First-principles data

Formula & Case & Theory & ¹⁷O principal hyperfine coupling constant (smallest in magnitude) [MHz] & ¹⁷O A-tensor eigenvalue of intermediate magnitude [MHz] & Oxygen-17 hyperfine interaction tensor eigenvalue farthest from zero [MHz] & Core contribution to the ¹⁷O Fermi contact term [MHz] \\
\hline
MgO & pair made of Sc on the Mg site and Sc on the Mg site, charge 0, spin 1, about D2h symmetry, nucleus: O with 4 Mg at 2.00 to 2.15 Å and 2 Sc at 2.17 Å, 2.17 Å from the atom with the most spin, mean of 2 alike & HSE06 & 1.68 & -2.24 & 5.90 & 1.29 \\